Calculated properties

LaLuCu2O5 (Cm) / r2SCAN / average bond length from La to its 8 closest atoms: 2.523 Å / average bond length from Lu to its 8 closest atoms: 2.415 Å
LaBi3In4O12 (Pm) / r2SCAN / average bond length from La to its 8 closest atoms: 2.586 Å / average bond length from Bi to its 8 closest atoms: 2.615 Å